Relaxed structures from a DFT study of interstitial B at the C core of the 90° Shockley partial in SiC (F-43m)

They can include metastable forms and reference structures, such as a clean host or a free molecule. Learned potentials proposed many of the starting structures, and made any amorphous part.

The defect in the perfect supercell (BC288Si288, charge +3), relaxed in r2SCAN:
577
Lattice="16.0065 -15.0911 0 16.0065 15.0911 0 0 0 12.3218" pbc="T T T"
C 16.007 -13.207 0.001
Si 17.779 -12.584 0.004
C 12.451 -10.691 0.001
C 17.782 -10.693 0.002
Si 14.224 -10.063 0.002
Si 19.544 -10.072 0.016
C 8.894 -8.176 0.001
C 14.23 -8.177 0.002
Si 10.671 -7.548 0.002
Si 15.999 -7.545 0.003
Si 21.326 -7.535 0.027
C 10.672 -5.66 0.001
C 16.008 -5.661 0.002
Si 7.115 -5.036 0.001
Si 12.449 -5.033 0.002
Si 17.777 -5.026 0.004
Si 23.124 -5.01 0.016
C 7.115 -3.145 0.001
C 12.451 -3.146 0.002
C 17.787 -3.146 0.002
C 23.122 -3.141 0.002
C 28.458 -3.145 0.002
Si 3.558 -2.523 0.002
Si 8.893 -2.522 0
Si 14.228 -2.518 0.002
Si 19.56 -2.51 0.004
Si 24.904 -2.507 0.004
C 3.557 -0.632 0.002
C 8.892 -0.624 -0.001
C 14.23 -0.631 0.002
C 19.566 -0.631 0.002
C 24.901 -0.629 0.001
C 30.236 -0.631 0.001
Si 5.333 -0.014 0.005
Si 10.676 -0.011 0.002
Si 16.009 -0.002 0.002
Si 21.343 0.003 0.002
Si 26.681 0.003 0.002
C 5.335 1.882 0.003
C 10.674 1.882 0.004
C 16.009 1.884 0.002
C 21.344 1.884 0.001
C 26.679 1.885 0.001
Si 7.111 2.49 0.015
Si 12.459 2.507 0.003
Si 17.789 2.513 0.002
Si 23.122 2.516 0.001
Si 28.456 2.514 0.002
C 7.121 4.391 0.019
C 12.453 4.399 0.004
C 17.787 4.399 0.002
C 23.122 4.4 0.001
Si 8.904 5.021 0.015
Si 14.239 5.027 0.003
Si 19.567 5.028 0.001
Si 24.9 5.029 0.001
C 8.904 6.913 0.019
C 14.223 6.914 -0.001
C 19.564 6.914 0.001
Si 16.012 7.544 0
Si 21.344 7.542 0.001
Si 10.693 7.555 0.015
C 10.674 9.432 0.003
C 16.006 9.429 0.001
C 21.343 9.43 0.001
Si 12.461 10.066 0.005
Si 17.789 10.057 0.001
C 17.786 11.944 0.001
Si 14.233 12.576 0.002
Si 16.007 15.087 0.002
Si 15.115 -12.579 1.542
C 15.118 -10.692 1.541
C 20.453 -10.694 1.543
Si 11.56 -10.062 1.542
Si 16.888 -10.065 1.544
C 11.562 -8.176 1.542
C 16.904 -8.178 1.538
C 22.241 -8.182 1.528
Si 8.004 -7.548 1.541
Si 13.337 -7.547 1.542
Si 18.671 -7.543 1.545
C 8.004 -5.661 1.541
C 13.34 -5.661 1.542
C 18.679 -5.663 1.539
C 24.013 -5.659 1.543
Si 9.781 -5.034 1.541
Si 15.114 -5.031 1.542
Si 20.448 -5.03 1.545
Si 25.797 -5.021 1.546
C 20.458 -3.152 1.538
C 4.447 -3.147 1.542
C 9.782 -3.144 1.54
C 15.119 -3.146 1.542
C 25.791 -3.144 1.542
Si 6.225 -2.524 1.542
Si 11.561 -2.521 1.542
Si 16.894 -2.515 1.542
Si 22.232 -2.507 1.544
Si 27.573 -2.511 1.543
C 0.89 -0.632 1.542
C 6.226 -0.632 1.542
C 11.562 -0.631 1.542
C 16.898 -0.631 1.542
C 22.233 -0.63 1.541
C 27.569 -0.63 1.542
Si 2.666 -0.009 1.543
Si 8.004 -0.013 1.544
Si 13.342 -0.005 1.542
Si 18.675 0 1.542
Si 24.012 0.004 1.542
Si 29.348 0 1.542
C 2.667 1.883 1.542
C 8.006 1.882 1.544
C 13.341 1.884 1.542
C 18.676 1.883 1.542
C 24.012 1.885 1.541
C 29.347 1.885 1.541
Si 4.439 2.502 1.546
Si 9.787 2.505 1.544
Si 15.123 2.512 1.542
Si 20.455 2.515 1.542
Si 25.79 2.516 1.542
C 9.784 4.399 1.543
C 15.119 4.399 1.542
C 20.454 4.399 1.542
C 25.79 4.4 1.541
Si 11.571 5.027 1.544
Si 16.902 5.028 1.542
Si 22.233 5.029 1.542
C 11.564 6.914 1.544
C 16.895 6.914 1.54
C 22.232 6.915 1.542
Si 13.35 7.547 1.544
Si 18.678 7.543 1.541
C 13.341 9.43 1.542
C 18.675 9.429 1.541
Si 15.124 10.061 1.542
Si 20.455 10.055 1.542
C 15.119 11.945 1.542
Si 16.898 12.572 1.542
Si 24.017 -7.535 1.558
Si 6.216 5.019 1.558
C 16.007 -13.207 3.082
Si 17.78 -12.583 3.082
C 12.451 -10.691 3.082
C 17.785 -10.693 3.082
Si 14.225 -10.063 3.082
Si 19.553 -10.068 3.082
C 8.894 -8.176 3.082
C 14.234 -8.176 3.082
C 19.57 -8.179 3.082
Si 10.671 -7.547 3.082
Si 16.007 -7.545 3.082
Si 21.333 -7.54 3.082
C 10.672 -5.659 3.082
C 16.01 -5.662 3.082
C 21.348 -5.664 3.082
Si 7.115 -5.036 3.082
Si 12.448 -5.033 3.082
Si 17.781 -5.029 3.082
Si 23.123 -5.019 3.082
C 7.115 -3.147 3.082
C 12.45 -3.146 3.082
C 17.788 -3.148 3.082
C 23.123 -3.144 3.082
C 28.458 -3.145 3.082
Si 3.558 -2.522 3.082
Si 8.893 -2.523 3.082
Si 14.227 -2.518 3.082
Si 19.563 -2.517 3.082
Si 24.903 -2.508 3.082
C 3.558 -0.632 3.082
C 8.894 -0.631 3.082
C 14.229 -0.631 3.082
C 19.567 -0.635 3.082
C 24.901 -0.629 3.082
C 30.236 -0.631 3.082
Si 5.334 -0.012 3.082
Si 10.674 -0.008 3.082
Si 16.008 -0.002 3.082
Si 21.343 0.002 3.082
Si 26.68 0.003 3.082
C 5.336 1.882 3.082
C 10.673 1.884 3.082
C 16.008 1.884 3.082
C 21.344 1.884 3.082
C 26.679 1.885 3.082
Si 7.112 2.502 3.082
Si 12.456 2.51 3.082
Si 17.789 2.514 3.082
Si 23.122 2.516 3.082
Si 28.456 2.515 3.082
C 7.117 4.398 3.082
C 12.451 4.399 3.082
C 17.786 4.399 3.082
C 23.122 4.4 3.082
Si 8.898 5.026 3.082
Si 14.236 5.028 3.082
Si 19.567 5.028 3.082
Si 24.9 5.029 3.082
C 8.896 6.914 3.082
C 14.23 6.914 3.082
C 19.563 6.914 3.082
Si 16.013 7.544 3.082
Si 21.344 7.542 3.082
Si 10.682 7.551 3.082
C 10.674 9.431 3.082
C 16.008 9.43 3.082
C 21.343 9.429 3.082
Si 12.459 10.065 3.082
Si 17.789 10.057 3.082
C 17.786 11.944 3.082
Si 14.233 12.576 3.082
Si 16.007 15.087 3.082
Si 15.115 -12.579 4.621
C 15.118 -10.692 4.622
C 20.453 -10.694 4.621
Si 11.56 -10.062 4.622
Si 16.888 -10.065 4.62
C 11.562 -8.176 4.621
C 16.904 -8.178 4.625
C 22.241 -8.182 4.636
Si 8.004 -7.549 4.622
Si 13.337 -7.547 4.621
Si 18.671 -7.543 4.618
Si 24.017 -7.535 4.605
C 8.004 -5.661 4.622
C 13.34 -5.661 4.621
C 18.679 -5.663 4.624
C 24.013 -5.659 4.621
Si 9.781 -5.034 4.622
Si 15.114 -5.031 4.621
Si 20.448 -5.03 4.618
Si 25.797 -5.021 4.617
C 20.458 -3.152 4.625
C 4.447 -3.147 4.622
C 9.782 -3.144 4.623
C 15.119 -3.146 4.621
C 25.791 -3.144 4.622
Si 6.225 -2.524 4.621
Si 11.561 -2.521 4.622
Si 16.894 -2.515 4.621
Si 22.232 -2.507 4.62
Si 27.573 -2.511 4.621
C 0.89 -0.632 4.622
C 6.226 -0.632 4.622
C 11.562 -0.631 4.622
C 16.898 -0.631 4.621
C 22.233 -0.63 4.622
C 27.569 -0.63 4.622
Si 2.666 -0.008 4.621
Si 8.004 -0.013 4.62
Si 13.342 -0.005 4.622
Si 18.675 0 4.621
Si 24.012 0.004 4.621
Si 29.347 0 4.622
C 2.667 1.883 4.622
C 8.006 1.882 4.62
C 13.341 1.884 4.622
C 18.676 1.883 4.621
C 24.012 1.885 4.622
C 29.347 1.885 4.622
Si 4.439 2.502 4.617
Si 9.787 2.505 4.619
Si 15.123 2.512 4.622
Si 20.455 2.515 4.622
Si 25.79 2.516 4.622
C 9.784 4.399 4.621
C 15.119 4.399 4.622
C 20.454 4.399 4.622
C 25.79 4.4 4.622
Si 6.216 5.019 4.605
Si 11.571 5.027 4.619
Si 16.902 5.028 4.622
Si 22.233 5.029 4.622
C 11.564 6.914 4.62
C 16.895 6.914 4.623
C 22.232 6.915 4.622
Si 13.35 7.547 4.62
Si 18.678 7.543 4.622
C 13.341 9.43 4.622
C 18.675 9.429 4.622
Si 15.124 10.061 4.621
Si 20.455 10.055 4.622
C 15.119 11.945 4.622
Si 16.898 12.572 4.622
Si 19.544 -10.072 6.147
Si 21.326 -7.535 6.136
Si 23.124 -5.01 6.147
Si 7.111 2.49 6.148
C 7.121 4.391 6.145
Si 8.904 5.022 6.149
C 8.904 6.913 6.145
Si 10.693 7.555 6.148
C 16.007 -13.207 6.162
Si 17.779 -12.584 6.159
C 12.451 -10.691 6.162
C 17.782 -10.693 6.162
Si 14.224 -10.063 6.161
C 8.894 -8.176 6.162
C 14.23 -8.177 6.161
C 19.579 -8.182 6.178
Si 10.671 -7.548 6.162
Si 15.999 -7.545 6.16
C 10.672 -5.66 6.162
C 16.008 -5.661 6.161
C 21.354 -5.673 6.178
Si 7.115 -5.036 6.162
Si 12.449 -5.033 6.162
Si 17.777 -5.026 6.159
C 7.115 -3.145 6.163
C 12.451 -3.146 6.162
C 17.787 -3.146 6.162
C 23.122 -3.141 6.162
C 28.458 -3.145 6.162
Si 3.558 -2.523 6.161
Si 8.893 -2.522 6.164
Si 14.228 -2.518 6.161
Si 19.56 -2.51 6.16
Si 24.904 -2.507 6.159
C 3.557 -0.632 6.162
C 8.892 -0.624 6.165
C 14.23 -0.631 6.162
C 19.566 -0.631 6.161
C 24.901 -0.629 6.162
C 30.236 -0.631 6.162
Si 5.333 -0.014 6.159
Si 10.676 -0.011 6.161
Si 16.009 -0.002 6.161
Si 21.343 0.003 6.161
Si 26.681 0.003 6.161
C 5.335 1.882 6.16
C 10.674 1.882 6.16
C 16.009 1.884 6.162
C 21.344 1.884 6.162
C 26.679 1.885 6.162
Si 12.459 2.507 6.161
Si 17.789 2.513 6.162
Si 23.122 2.516 6.162
Si 28.456 2.514 6.162
C 12.453 4.399 6.16
C 17.787 4.399 6.162
C 23.122 4.4 6.162
Si 14.239 5.027 6.161
Si 19.567 5.028 6.162
Si 24.9 5.029 6.162
C 14.223 6.914 6.165
C 19.564 6.914 6.162
Si 16.012 7.544 6.163
Si 21.344 7.542 6.162
C 10.674 9.432 6.16
C 16.006 9.429 6.163
C 21.343 9.43 6.162
Si 12.461 10.066 6.159
Si 17.789 10.057 6.162
C 17.786 11.944 6.162
Si 14.233 12.576 6.161
Si 16.007 15.087 6.161
Si 24.063 -7.471 7.613
Si 6.171 4.954 7.613
Si 15.114 -12.58 7.702
C 15.118 -10.692 7.703
C 20.435 -10.701 7.699
Si 11.56 -10.062 7.702
Si 16.886 -10.064 7.7
C 11.562 -8.176 7.702
C 16.894 -8.178 7.701
Si 8.004 -7.549 7.702
Si 13.336 -7.547 7.702
Si 18.65 -7.537 7.695
C 8.005 -5.661 7.702
C 13.34 -5.661 7.702
C 18.674 -5.66 7.702
C 24.014 -5.64 7.699
Si 9.782 -5.035 7.702
Si 15.113 -5.03 7.702
Si 20.436 -5.011 7.695
Si 25.806 -5.01 7.693
C 4.448 -3.145 7.702
C 9.783 -3.144 7.703
C 15.118 -3.146 7.702
C 20.454 -3.142 7.701
C 25.791 -3.141 7.702
Si 6.226 -2.524 7.702
Si 11.562 -2.522 7.702
Si 16.893 -2.514 7.702
Si 22.231 -2.506 7.7
Si 27.574 -2.51 7.701
C 0.89 -0.632 7.702
C 6.226 -0.627 7.703
C 11.562 -0.631 7.702
C 16.898 -0.631 7.702
C 22.233 -0.629 7.703
C 27.569 -0.63 7.702
Si 2.665 -0.011 7.701
Si 8.003 -0.013 7.705
Si 13.344 -0.006 7.702
Si 18.675 0.001 7.702
Si 24.012 0.004 7.702
Si 29.348 0 7.702
C 2.665 1.882 7.702
C 8.002 1.907 7.706
C 13.341 1.883 7.702
C 18.676 1.884 7.702
C 24.012 1.885 7.702
C 29.346 1.884 7.702
Si 4.433 2.491 7.693
Si 9.799 2.491 7.697
Si 15.125 2.511 7.702
Si 20.455 2.515 7.702
Si 25.79 2.516 7.702
C 9.796 4.391 7.689
C 15.12 4.399 7.702
C 20.455 4.399 7.702
C 25.79 4.4 7.702
Si 11.588 5.02 7.697
Si 16.903 5.028 7.702
Si 22.234 5.029 7.702
C 11.54 6.909 7.706
C 16.896 6.914 7.703
C 22.233 6.915 7.702
Si 13.35 7.548 7.705
Si 18.679 7.543 7.702
C 13.336 9.429 7.703
C 18.675 9.43 7.702
Si 15.125 10.06 7.702
Si 20.455 10.056 7.702
C 15.118 11.944 7.702
Si 16.898 12.571 7.702
C 22.299 -8.223 7.817
C 16.006 -13.208 9.243
Si 17.777 -12.585 9.243
C 12.451 -10.691 9.243
C 17.784 -10.693 9.243
Si 14.224 -10.063 9.243
Si 19.543 -10.07 9.242
C 8.894 -8.176 9.243
C 14.229 -8.177 9.242
C 19.544 -8.179 9.243
Si 10.671 -7.548 9.243
Si 15.997 -7.544 9.242
Si 21.237 -7.472 9.242
C 10.672 -5.66 9.243
C 16.007 -5.661 9.242
C 21.339 -5.641 9.243
Si 7.115 -5.036 9.243
Si 12.449 -5.034 9.243
Si 17.774 -5.024 9.243
Si 23.122 -5.009 9.243
C 28.453 -3.15 9.243
C 7.115 -3.145 9.243
C 12.451 -3.146 9.243
C 17.786 -3.145 9.243
C 23.122 -3.143 9.243
Si 3.56 -2.521 9.243
Si 8.894 -2.524 9.243
Si 14.228 -2.518 9.243
Si 19.559 -2.509 9.243
Si 24.904 -2.506 9.243
C 3.561 -0.625 9.243
C 8.894 -0.626 9.243
C 14.23 -0.631 9.243
C 19.565 -0.63 9.243
C 24.901 -0.629 9.243
C 30.234 -0.633 9.243
Si 5.338 -0.013 9.243
Si 10.678 -0.013 9.243
Si 16.009 -0.002 9.243
Si 21.343 0.004 9.243
Si 26.681 0.003 9.243
C 5.34 1.906 9.243
C 10.675 1.883 9.243
C 16.009 1.884 9.243
C 21.344 1.885 9.243
C 26.679 1.885 9.243
Si 7.114 2.474 9.243
Si 12.462 2.505 9.243
Si 17.789 2.514 9.243
Si 23.122 2.516 9.243
Si 28.456 2.514 9.243
C 12.454 4.398 9.243
C 17.787 4.399 9.243
C 23.122 4.4 9.243
C 7.115 4.547 9.243
Si 9 4.954 9.243
Si 14.242 5.026 9.243
Si 19.568 5.029 9.243
Si 24.9 5.029 9.243
B 7.117 6.285 9.243
C 8.755 6.866 9.243
C 14.226 6.913 9.243
C 19.565 6.915 9.243
Si 16.015 7.544 9.243
Si 21.345 7.542 9.243
Si 10.709 7.557 9.243
C 10.653 9.419 9.243
C 16.007 9.43 9.243
C 21.343 9.43 9.243
Si 12.461 10.06 9.243
Si 17.79 10.058 9.243
C 17.787 11.947 9.243
Si 14.232 12.573 9.243
Si 16.006 15.086 9.243
C 22.299 -8.223 10.668
Si 15.114 -12.58 10.783
C 15.118 -10.692 10.783
C 20.435 -10.701 10.787
Si 11.56 -10.062 10.783
Si 16.886 -10.064 10.785
C 11.562 -8.176 10.783
C 16.894 -8.178 10.784
Si 8.004 -7.549 10.783
Si 13.336 -7.547 10.783
Si 18.65 -7.538 10.79
C 8.005 -5.661 10.783
C 13.34 -5.661 10.783
C 18.674 -5.66 10.783
C 24.014 -5.64 10.787
Si 9.782 -5.035 10.783
Si 15.113 -5.03 10.784
Si 20.436 -5.011 10.79
Si 25.806 -5.01 10.792
C 4.448 -3.145 10.783
C 9.783 -3.144 10.783
C 15.118 -3.146 10.783
C 20.454 -3.142 10.784
C 25.791 -3.141 10.783
Si 6.226 -2.524 10.783
Si 11.562 -2.522 10.783
Si 16.893 -2.514 10.784
Si 22.231 -2.506 10.785
Si 27.574 -2.51 10.785
C 0.89 -0.632 10.783
C 6.226 -0.627 10.783
C 11.562 -0.631 10.783
C 16.898 -0.631 10.783
C 22.233 -0.629 10.783
C 27.569 -0.63 10.783
Si 2.665 -0.011 10.785
Si 8.003 -0.013 10.78
Si 13.344 -0.006 10.783
Si 18.675 0.001 10.784
Si 24.012 0.004 10.783
Si 29.348 0 10.783
C 2.665 1.882 10.783
C 8.002 1.906 10.78
C 13.341 1.883 10.784
C 18.676 1.884 10.783
C 24.012 1.885 10.783
C 29.346 1.884 10.783
Si 4.433 2.49 10.792
Si 9.799 2.491 10.788
Si 15.125 2.511 10.783
Si 20.455 2.515 10.783
Si 25.79 2.516 10.783
C 9.796 4.391 10.797
C 15.12 4.399 10.783
C 20.454 4.399 10.783
C 25.79 4.4 10.783
Si 11.588 5.02 10.788
Si 16.903 5.028 10.783
Si 22.234 5.029 10.783
C 11.54 6.909 10.779
C 16.896 6.914 10.783
C 22.233 6.915 10.783
Si 13.35 7.548 10.78
Si 18.679 7.543 10.783
C 13.337 9.429 10.783
C 18.675 9.43 10.783
Si 15.125 10.06 10.783
Si 20.455 10.056 10.783
C 15.118 11.944 10.783
Si 16.898 12.571 10.783
Si 24.064 -7.471 10.872
Si 6.171 4.954 10.872
C 19.579 -8.182 12.307
C 21.354 -5.673 12.307
